1. Ba2Pd3PtAs4 (P-4m2): r2SCAN bare intraband plasma frequency ħω_p 4.15 eV, lowest unscreened intraband plasma energy over electric-field directions 1.20 eV, lowest plasmon frequency 12.68 eV, −ε′/ε″ (633 nm) 0.59, solar-weighted absorptance of an optically thick sample 44 %, fraction of daylight transmitted by a 10-nm-thick film 54 %
2. KNaCuP2O7 (P21/c): r2SCAN+U electric field gradient (EFG) Vzz at potassium nuclei -1.28 ×10²¹ V/m², EFG asymmetry (K) 0.61, abs(CQ) for K 1.86 MHz, K NQR frequency ν_NQR (highest line) 0.989 MHz, electric field gradient (EFG) Vzz at sodium nuclei 0.57 ×10²¹ V/m², EFG asymmetry (Na) 0.41
3. Tl6UO12 (R-3): r2SCAN shifted to the HSE06 gap calculated absorption onset relative to the band gap 0.21 eV, photon energy hν at the 10 per micron onset of direct absorption 2.92 eV, α_dir(589 nm) 2.0 per μm, ideal PCE at 0.5 μm absorber thickness (direct transitions only) 22.5 %
4. K2Cd(SeO4)2·2H2O (P-1): r2SCAN with spin–orbit coupling spin-orbit-induced spin splitting in the valence band 0.00 meV, valence-band linear Rashba/Dresselhaus spin-splitting coefficient 0.00 eV Å, conduction-electron spin splitting 0.00 meV, spin-splitting parameter α of the conduction band 0.00 eV Å
5. La3Pd2In9 (Immm): r2SCAN volume-specific absorption cross-section σ_abs/V of a small sphere in H₂O (400–700 nm) 15 μm²/μm³, volume-specific absorption cross-section σ_abs/V of a small sphere in H₂O (700–1350 nm) 4.0 μm²/μm³
6. La4InGa2 (R-3m): r2SCAN calculated band-gap energy 0.0 eV
7. CaNi4Al8 (I4/mmm): r2SCAN single-crystal elastic constant C11 278 GPa, single-crystal elastic constant C12 56.3 GPa, single-crystal elastic constant C13 51.5 GPa, single-crystal elastic constant C33 260 GPa, single-crystal elastic constant C44 74.8 GPa, single-crystal elastic constant C66 86.1 GPa
8. Cu2HfTeSe2 (C2/m): r2SCAN per-atom electron population of the occupied Cu(3d) states 9.7, occupied Cu 3d band center relative to the valence band maximum -2.90 eV, per-atom electron population of the occupied Hf(5d) states 2.9, per-atom electron population of the occupied Te(5s) states 1.7, occupied Te 5s band center relative to the valence band maximum -12.18 eV, per-atom electron population of the occupied Te(5p) states 4.6
9. Sb5O6(PO4) (P212121): HSE06 calculated band-gap energy 4.3 eV
10. AgCmSe2 (P-421m): r2SCAN+rVV10 separation of the two highest valence bands in the VBM spin channel 0.12 eV
11. SrCdTc2O8 (I-4): r2SCAN mean Bader charge on strontium atoms 1.68 e, mean Bader charge on cadmium atoms 1.43 e, mean Bader charge on technetium atoms 2.43 e, mean Bader charge on oxygen atoms -1.00 e
12. PdPt3 (I4/mmm): r2SCAN ρλ product along the least favorable axis 6.03 ×10⁻¹⁶ Ω m², current spin polarisation P 0.0 %